* Sc2IrCo (I41/amd): optPBE-vdW (remark: doubtful: it includes the strain energy of another functional's geometry) ΔEf -0.75 eV atom⁻¹
* TaLaSr₂O₆ (R3̄): r2SCAN ΔEf -3.40 eV atom⁻¹
* Hf3SSe2Te3 (P3m1): r2SCAN+rVV10 ΔEf -1.30 eV atom⁻¹
* Ca₃SO₆ (R3̄): PBEsol ΔEf -2.33 eV atom⁻¹
* LaCoZn6 (P4/mmm): r2SCAN (remark: not the ground state) ΔEf -0.13 eV atom⁻¹
* K3TaSeTe3 (Cmc21), Cm order with 39% unlike pairs: r2SCAN ΔEf -1.06 eV atom⁻¹
* In₃Ga₃P₂Sb₄ (Cm): HSE06 (remark: doubtful: it includes the strain energy of another functional's geometry) ΔEf -0.23 eV atom⁻¹
* Cr₃V₃Ge₂ (R32): PBEsol (remark: doubtful: it includes the strain energy of another functional's geometry) ΔEf -0.31 eV atom⁻¹